## BaSr2Cu [R3m], Sc_Sr center (site 1 of 2), on 1 of 14 sublattice sites
HSE results
substitution energy: 0.91 eV

## HfTi4N4 [I4/m], Bi_Ti center, on 1 of 16 sublattice sites
r²SCAN results
substitution energy: 8.27 eV

## ordered ZnS0.2Te0.8 [Cm], I_Te center (site 2 of 2), on 1 of 12 sublattice sites
SCAN+rVV10 results
remark: doubtful: it includes the strain energy of another functional's geometry
substitution energy: 1.24 eV

## Zr2Sn2S5Se3 [P3m1], P_S center (site 4 of 5), on 1 of 20 sublattice sites
MACE-MPA-0+D3(BJ) (machine-learned potential) results
substitution energy: 2.32 eV

## Ba2Au3CuAs4 [C222], Li_Au center (5-fold site), on 1 of 9 sublattice sites
r²SCAN+SOC results
remark: doubtful: it includes the strain energy of another functional's geometry
substitution energy: -0.55 eV

## ScBi2SbTe6 [Pm], Se_Te center (site 1 of 6), on 1 of 24 sublattice sites
r²SCAN+D3(BJ)-ATM results
remark: doubtful: it includes the strain energy of another functional's geometry
substitution energy: -0.46 eV

## KNaNb2O6 [Pm], Cl substituting for O (site 1 of 6), 1 in 24
r²SCAN results
remark: doubtful
substitution energy: 2.31 eV

## WAlC2 [P3m1], N_C center (next to 1 Al and 3 W), on 1 of 18 sublattice sites
BLYP results
remark: doubtful: it includes the strain energy of another functional's geometry
substitution energy: -1.27 eV

## Mg3Zn5S5Te3 [P3m1], Sb substituting for S (site 5 of 5), 1 in 15
GGA-PBEsol results
substitution energy: 2.28 eV

## wurtzite ZnO [P63mc], Te substituting for Zn, 1 in 18
PET-OMat-S (machine-learned potential) results
substitution energy: 3.94 eV

## InGaPSb [P3m1], Te substituting for Sb, 1 in 9
r²SCAN results
remark: doubtful
substitution energy: 0.26 eV

## TiTaSn4 [I4/mcm], Zr_Ta center, on 1 of 4 sublattice sites
HSE results
substitution energy: -0.50 eV

## WCo [P63/mmc], Ni substituting for Co, 1 in 18
MACE-MPA-0 (machine-learned potential) results
substitution energy: -0.01 eV

## Mg8Ga [I4/mmm], Si_Ga center, on 1 of 8 sublattice sites
HSE results
substitution energy: 0.50 eV

## Sc4InAlN6 [P3m1], P substituting for N (site 1 of 6), 1 in 24
r²SCAN results
substitution energy: 3.94 eV

## wurtzite-stannite Cu2ZnGeS4 [Pmn21], W_Zn center, on 1 of 4 sublattice sites
r²SCAN results
substitution energy: 3.64 eV